First-principles data

compound	space group	functional	result
GdIn2O4	P63cm, hexagonal	r2SCAN meta-GGA	ΔH_f -2.35 eV per atom
MnSi2Bi	P1, triclinic	r2SCAN+rVV10	magnetic moment 0.01 μB/atom
tobermorite (Ca5Si6O17·5H2O)	Cm, monoclinic	r2SCAN+rVV10	computed bandgap energy 5.02 eV
Zn2Nb2Te5	P1, triclinic	r2SCAN+rVV10	ΔH_f -0.47 eV per atom